Calculated properties

[PBEsol ΔSCF on r2SCAN+rVV10 geometries] bare NiAl(110), surface Ni atom (bonded to 6 Al and 4 Ni, and to Si of the adsorbate; 0.1 Å below the adsorbate-free surface's top heavy atom) beside reacted SiH3Cl (split into SiH3 (on Ni) and Cl (on Al and Ni)), coverage 1.08 per nm² (remark: its lab check passed, but had no case like this; other products may be lower): core-level Ni 2p3/2 binding energy (from the Fermi level, calibrated to one measured line) = 853.11 eV, core-level Ni 2p3/2 binding-energy shift (relative to the substrate's own line) = 0.24 eV